TiS (space group P63/mmc), (10-10) surface, 8.3 Å film by r²SCAN → work function 3.88 eV
InAu3O2 (space group Pmma) by revPBE → density of states within about 0.4 eV of the Fermi level 0.179 states/eV per atom
TaV2Nb3N6 (space group P-62m), (10-10) surface, 8.7 Å film by MS2 → calculated band gap 0.00 eV
SnSi4C3Ge2 (space group Cm, #8) by r²SCAN (remark: doubtful: it includes the strain energy of another functional's geometry) → formation energy 0.24 eV/atom
NbW3S7Se (space group P3m1), neutral S vacancy (site 7 of 7), 36-atom cell, from the pure elements by rev-vdW-DF2 → formation energy 2.83 eV
ZrTaSiGe (space group Pmmm, #47) by GGA-PBEsol (remark: doubtful: it includes the strain energy of another functional's geometry) → energy of mixing from Zr2SiGe and Ta2SiGe in the Pmmm structure 24.31 meV/atom
B1 rubidium fluoride by r²SCAN → lattice constant a 5.636 Å, density 3.876 g/cm³, mean distance to the nearest neighbour 2.818 Å, shortest distance between two atoms 2.818 Å [experiment: a = 5.64 Å (cF8), density = 3.8665 g/cm³ (NaCl structure)]
NaAlSi (space group P4/nmm, #129), neutral O at an interstitial site (O_i), 24-atom cell by LDA → density of states within about 0.4 eV of the Fermi level 0.170 states/eV per atom
Sn2SiGeC4 (space group P-4m2, #115), neutral Si on the Ge site (Si_Ge), 32-atom cell, from the pure elements by MACE-MPA-0 (machine-learned potential) → formation energy -1.22 eV
ordered SnS0.75Se1.25 (space group Pm, #6) by PET-OMAD-S+D3(BJ) (machine-learned potential) → bulk modulus 43 GPa
In3GaS6 (space group R3), neutral S vacancy (site 1 of 2), 30-atom cell by HSE → calculated widest gap near the Fermi level 1.549 eV, calculated gap between filled and empty levels 1.549 eV
HfSn5C6 (space group P31m, #157) by SCAN → electron effective mass 0.21 m_e